Calculated properties

## elemental silicon (Si), substitutional In paired with substitutional In, charge -1, spin 1/2, about D3d symmetry, nucleus: Si with 4 Si at 2.33 to 2.36 Å, 3.92 Å from the atom with the most spin, mean of 12 alike
PBEsol on HSE06 geometries results
Voronoi spin population of the atom: 0.001 electrons